Simulation summary

When a (112̄0) slab of Nb₂CN in P3̄m1 (10.5 Å slab) is calculated with PET-MAD-S 1.6 (machine-learned potential), the surface formation energy is 3.13 J/m^2.
We ran PBE on a (112̄0) slab of Mn₂STe in R3m (6.3 Å slab) and found that its surface formation energy is 0.31 J/m^2.
We ran SevenNet-l3i5 (machine-learned potential) on the (110) surface of Fe2PtNi in Pmmm (6.4 Å film) and found that its surface formation energy is 2.26 J/m^2.
When a (100) slab of GaLiSSe in Pmn2₁ (9.7 Å slab) is calculated with PBE (remark: doubtful: it includes the strain energy of another functional's geometry), the surface formation energy is 0.28 J/m^2.
We ran PBE+U on a (010) slab of titanium dioxide (TiO₂) in Pnma (5.7 Å slab) and found that its surface formation energy is 0.32 J/m^2. When TiO2 (rutile, P42/mnm) is measured, the mean surface energy is 2.2 J/m² (anhydrous surface).
When a (110) slab of AlNiRuTa in P4mm (8.4 Å slab) is calculated with PBEsol, the surface formation energy is 2.16 J/m^2.
When a (010) slab of InAlSc₄N₆ in Cmmm (20.2 Å slab) is calculated with RPBE (remark: doubtful: it includes the strain energy of another functional's geometry), the surface formation energy is 0.74 J/m^2.
We ran PBE on a (100) slab of Al₂Y₃ in P4₂/mnm (8.2 Å slab) and found that its surface formation energy is 1.19 J/m^2.
We ran PET-MAD-S 1.6 (machine-learned potential) on a (101̄0) slab of TaSiC₂ in P6₃mc (8.3 Å slab) and found that its surface formation energy is 1.81 J/m^2.
When a (010) slab of Nb₂AsP in Imm2 (3.4 Å slab) is calculated with PBEsol, the surface formation energy is 2.12 J/m^2.
When a (100) slab of HgCdS₂ in Pmn2₁ (12.7 Å slab) is calculated with revTPSS (remark: doubtful: it includes the strain energy of another functional's geometry), the surface formation energy is 0.21 J/m^2.
When a (010) slab of Ca₄CTeI₂ in C2/m (4.2 Å slab) is calculated with PBEsol (remark: doubtful: it includes the strain energy of another functional's geometry), the surface formation energy is 0.51 J/m^2.
We ran PBEsol on a (112̄0) slab of AlGa₂As₃ in P3m1 (10.1 Å slab) and found that its surface formation energy is 0.74 J/m^2.
When a (112̄0) slab of LuRbSe₂ in R3̄m (4.2 Å slab) is calculated with MACE-MPA-0 (machine-learned potential), the surface formation energy is 0.38 J/m^2.
When a (001) slab of galena (lead sulfide) (11.8 Å slab) is calculated with PBEsol, the surface formation energy is 0.22 J/m^2.
When the (010) surface of Bi3SbSeTe5 in Cm (4.3 Å film) is calculated with optB88-vdW (remark: doubtful: it includes the strain energy of another functional's geometry), the surface formation energy is 0.38 J/m^2.
We ran rSCAN on a (112̄0) slab of AlGaAsSb in R3m (12.6 Å slab) (remark: doubtful: it includes the strain energy of another functional's geometry) and found that its surface formation energy is 0.57 J/m^2.
When a (110) slab of TaTiC in Imma (6.5 Å slab) is calculated with r2SCAN (remark: doubtful: it includes the strain energy of another functional's geometry), the surface formation energy is 2.21 J/m^2.
When a (110) slab of VTiGe₄ in F222 (8.6 Å slab) is calculated with LDA (remark: doubtful: it includes the strain energy of another functional's geometry), the surface formation energy is 1.86 J/m^2.
When the (010) surface of SnGeSeTe in R3m (6.3 Å film) is calculated with MACE-MPA-0 (machine-learned potential), the surface formation energy is 0.34 J/m^2.
When a (112̄0) slab of InBSb₂ in P3m1 (6.1 Å slab) is calculated with PET-MAD-S 1.6 (machine-learned potential), the surface formation energy is 0.21 J/m^2.
When a (110) slab of Pb₂SeTe in P4mm (12.7 Å slab) is calculated with r2SCAN, the surface formation energy is 0.17 J/m^2.
When a (100) slab of GeSi₂C₂Sn in I4̄m2 (7.0 Å slab) is calculated with r2SCAN (remark: doubtful: it includes the strain energy of another functional's geometry), the surface formation energy is 1.42 J/m^2.
We ran PET-MAD-S 1.6 (machine-learned potential) on a (110) slab of PtCs₂H₃F₃ in Fmm2 (12.4 Å slab) and found that its surface formation energy is 0.20 J/m^2.